First-principles data

1. Ta6BaCs2O3Br15 in #163: r2SCAN+rVV10 quadrupole coupling size (Ba) 38.7 MHz, highest NQR line (Ba) 19.4 MHz, field gradient Vzz (Ta) 28.2 ×10²¹ V/m², field gradient's asymmetry (Ta) 0.71, quadrupole coupling size (Ta) 2164 MHz, highest NQR line (Ta) 439 MHz
2. RhYbB4 in #55: r2SCAN interband ε2 (0.5 eV) 53, interband ε2 (0.75 eV) 37, interband ε2 (1 eV) 30, interband ε2 (1.25 eV) 21, interband ε2 (1.5 eV) 15, interband ε2 (2 eV) 17
3. GaYLa2O in #123: r2SCAN field gradient Vzz (La) -8.03 ×10²¹ V/m², field gradient's asymmetry (La) 0.21, quadrupole coupling size (La) 40.0 MHz, highest NQR line (La) 8.53 MHz, field gradient Vzz (Y) -11.1 ×10²¹ V/m², field gradient's asymmetry (Y) 0.00
4. SnMnS3 in #62: r2SCAN+rVV10 site moments (Mn) 3.11 μB